[SevenNet-l3i5+D3(BJ) (machine-learned potential)] Hf2SnS4Se2 (space group P3m1, no. 156): compression modulus = 39 GPa
[MS-PBEl] Cs2ScI5 (space group P4/mmm, no. 123), uniaxially strained by -1.5% along [001]: volume = 55.8 A^3/atom
[r2SCAN0] PbS (space group P63mc), +2% biaxial strain in the (0001) plane, other dimensions held: calculated bandgap = 1.61 eV; vs expt.: unstrained PbS (Fm-3m): band gap 0.39 eV (300 K)
[optB88-vdW] BaPdS2 (space group Cmcm, no. 63), biaxially strained by -1% in the (001) plane: volume = 25.6 A^3/atom